Computed values

| crystal | space group | theory | result |
|---|---|---|---|
| CeTb2YN4 | P2/m | r2SCAN | total magnetic moment without the Tb 4f contribution 0.53 μB per formula unit; magnetic polarization J without the 4f moments of terbium 0.051 T; spin polarization P at EF (%, excl. Tb-4f moments) 71 |
| GdTbAg2Se4 | Cmm2 | r2SCAN | total magnetic moment without the Tb 4f contribution 0.00 μB per formula unit |
| Ce3Tb5N8 | R-3m | r2SCAN | total magnetic moment without the Tb 4f contribution 0.00 μB per formula unit |
| GdTbCu2O4 | P-3m1 | r2SCAN | total magnetic moment without the Tb 4f contribution 0.00 μB per formula unit |